## Zn2SnO4 (P4122), B on O's site, on the 8d site with 2 Zn + 2 Sn neighbours at a mean 2.11 Å
r²SCAN results
remark: this charge state isn't settled
QTAIM charge of the B atom with the defect in the +1 charge state: 1.39 e